Formula & System & Functional & Remark & Result \\
\hline
the reaction MoBr4* + Zn* → MoBr3* + ZnBr* on Mo(110) precovered with 14.3 Zn per nm² & 1.12 nm² cell & harmonic transition-state theory on RPBE//rev-vdW-DF2 & the barrier may be too low, as DFT didn't follow the whole path; DFT didn't follow the whole path; may be too fast, as any rise to the separated fragments isn't counted & log10 of the forward rate constant in s⁻¹ (200 °C, per site at unit coverages) 9.5; log10 of the forward rate constant in s⁻¹ (300 °C, per site at unit coverages) 10.1; log10 of the forward rate constant in s⁻¹ (400 °C, per site at unit coverages) 10.5 \\
adsorbate reaction HF* + O* ⟶ OH* + F* on the (0001) surface of ruthenium & - & harmonic transition-state theory on RPBE//rev-vdW-DF2 & - & log10 of the forward rate constant in s⁻¹ (200 °C, per site at unit coverages) 9.6; log10 of the forward rate constant in s⁻¹ (300 °C, per site at unit coverages) 9.9; log10 of the forward rate constant in s⁻¹ (400 °C, per site at unit coverages) 10.1; log10 of the backward rate constant in s⁻¹ (300 °C, per site at unit coverages) 11.8 \\
ring-opening step cyclo[CCHCHCCHCH]* -> CHCHCCHCHC* on the W(110) surface & - & harmonic transition-state theory on optB88-vdW//rev-vdW-DF2 & the same calculation in rev-vdW-DF2 missed its lab check on barriers & log10 of the forward rate constant in s⁻¹ (200 °C) 5.4; log10 of the forward rate constant in s⁻¹ (300 °C) 6.7; log10 of the forward rate constant in s⁻¹ (400 °C) 7.7; log10 of the backward rate constant in s⁻¹ (300 °C) -6.1 \\
elementary step CH$_{3}$CH$_{2}$CH$_{2}$C* + * → CH$_{3}$CH$_{2}$CHC* + H* on Rh(211) & - & harmonic transition-state theory on rev-vdW-DF2 & this method missed its lab check on barriers & log10 of the forward rate constant in s⁻¹ (200 °C) 7.8; log10 of the forward rate constant in s⁻¹ (300 °C) 8.7; log10 of the forward rate constant in s⁻¹ (400 °C) 9.3; log10 of the backward rate constant in s⁻¹ (300 °C, per site at unit coverages) 6.4 \\
*CH$_{3}$CHC → *CH$_{2}$CHC + *H on RuAl(100) (Al-terminated) & - & harmonic transition-state theory on RPBE//rev-vdW-DF2 & - & log10 of the forward rate constant in s⁻¹ (200 °C) -1.1; log10 of the forward rate constant in s⁻¹ (300 °C) 1.2; log10 of the forward rate constant in s⁻¹ (400 °C) 2.8; log10 of the backward rate constant in s⁻¹ (300 °C, per site at unit coverages) 0.5 \\
the reaction Co(Me-amd)* → Co(CH3NC(CH3)NCH2)* + H* on Co/Si-terminated CoSi(100) & Me-amd: N,N'-dimethylacetamidinate & harmonic transition-state theory on optB88-vdW//rev-vdW-DF2 & the same calculation in rev-vdW-DF2 missed its lab check on barriers; the barrier may be too low, as DFT didn't follow the whole path & log10 of the forward rate constant in s⁻¹ (200 °C) 8.8; log10 of the forward rate constant in s⁻¹ (300 °C) 9.7; log10 of the forward rate constant in s⁻¹ (400 °C) 10.3 \\
reaction AlH2(hfac)* → AlH(hfac)* + H* on Al-terminated θ-CuAl2(001) & hfac: hexafluoroacetylacetonate & harmonic transition-state theory on RPBE//rev-vdW-DF2 & - & log10 of the forward rate constant in s⁻¹ (200 °C) 7.6; log10 of the forward rate constant in s⁻¹ (300 °C) 8.6; log10 of the forward rate constant in s⁻¹ (400 °C) 9.3; log10 of the backward rate constant in s⁻¹ (300 °C, per site at unit coverages) 7.0; log10 of the reaction probability per collision from the gas (300 °C) -1.5 \\
loss of one H atom from adsorbed C$_{2}$H$_{5}$ to the Ni/Si-terminated NiSi(111) surface, leaving C$_{2}$H$_{4}$* and H* & - & harmonic transition-state theory on r2SCAN+rVV10//rev-vdW-DF2 & the same calculation in rev-vdW-DF2 missed its lab check on barriers & log10 of the forward rate constant in s⁻¹ (200 °C) -2.8; log10 of the forward rate constant in s⁻¹ (300 °C) -0.2; log10 of the forward rate constant in s⁻¹ (400 °C) 1.6; log10 of the backward rate constant in s⁻¹ (300 °C, per site at unit coverages) -2.7 \\